Simulation summary

| Crystal | Symmetry | System | Functional | Clamped-ion permittivity ε_∞ used for AMSET transport calculations |
|---|---|---|---|---|
| CaCd2O3 | Immm | - | perturbation theory (r2SCAN) | 4.8 |
| NaCuSe2 | Pnnm | - | perturbation theory (r2SCAN) | 11.5 |
| Cd2GeSiP4 | I-4 | temperature: 600, bands: hse06, carriers: holes, doping: 19 | perturbation theory (r2SCAN) | 10.2 |
| IrTe₆Br₃ | R-3c | - | perturbation theory (r2SCAN) | 9.8 |
| ordered GaSe₀.₇₅S₀.₂₅ | P2₁/m | temperature: 600, bands: hse06, carriers: holes, doping: 19 | perturbation theory (r2SCAN) | 6.5 |
| BaSnS3 | Pnma | - | perturbation theory (r2SCAN) | 6.8 |
| Ba3BiBO3 | P63/mmc | temperature: 900, bands: hse06, carriers: holes, doping: 19 | perturbation theory (r2SCAN) | 5.3 |
| chalcopyrite NaPN₂ | I-42d | - | perturbation theory (r2SCAN) | 3.8 |